{"formula": "P* on Pd(111)", "case": "1.7 P atoms per nm², energetically preferred site", "xc": "r2SCAN+rVV10 on rescaled rev-vdW-DF2 geometries", "remark": "the same calculation in rev-vdW-DF2 missed its lab check on pure metals", "P adsorbate formation energy relative to PH₃(g) less 3/2 H₂(g) (negative means exothermic) [eV]": -2.06}
{"formula": "intermediate of the gas-phase ligand exchange Ta(N(CH3)2)5 + AlH(CH3)2 → TaH(N(CH3)2)4 + Al(N(CH3)2)(CH3)2", "case": "S = 0, new bonds formed and old bonds not yet broken", "xc": "ωB97X-D3(BJ)", "S_rel (298 K, 1 bar, separated reactants as zero) [J/(mol K)]": -211.2, "sum of Hirshfeld charges on the atoms of the first reactant [e]": 0.15}
{"formula": "P diffusion along the Σ9 (221)[1-10] symmetric tilt grain boundary in fcc Rh", "xc": "DFT (PBEsol)", "remark": "the same calculation in r2SCAN missed its lab check", "diffusion activation energy along [11̄0], including any defect formation [eV]": 0.80, "diffusion activation energy along [114̄], including any defect formation [eV]": 3.13}
{"formula": "bare β-Ga2O3(010)", "case": "ordered monolayer of the carboxylic acid C19H38O2 (R-COOH → RCOO* + H*, R = octadecyl, H* on a surface anion), 4.37 molecules per nm², 3 per cell", "xc": "r2SCAN+rVV10 on rev-vdW-DF2 geometries", "remark": "this kind of calculation missed its lab check; such changes were mostly too negative", "ΔΦ (vacuum level shift, no band bending) [eV]": -1.07}